DFT results

PBE+D3 predicts that Ca3Ga8 (Immm) (+1% biaxial strain in the (001) plane) has an average DOS within approximately ±0.4 eV of the Fermi level of 0.355 states/eV per atom. HSE06@PBE gives rhombohedral ordered AgTa₀.₅Nb₀.₅O₃ (No. 146) ((0001) in-plane biaxial strain of +3%) a computed E_g^dir of 3.706 eV. PET-MAD-S 1.6 (machine-learned potential) gives CaF2-type cobalt disilicide ((001) in-plane biaxial strain of +0.8%) (remark: without LO-TO splitting) a highest Γ-point phonon frequency of 320 cm-1. DFT (PBEsol) predicts that monoclinic ordered Si₀.₅Ge₂.₅N₄ (No. 6) (+1.5% (001) biaxial strain, out-of-plane dimension fixed) has a m_e* of 0.27 mₑ.